Rh2Ni2MgIn3 (space group Fmmm) / WC (remark: doubtful: it includes the strain energy of another functional's geometry) / alloy formation enthalpy from the P4/mmm parent compounds RhNiMg2 and RhNiIn2: -50.39 meV/atom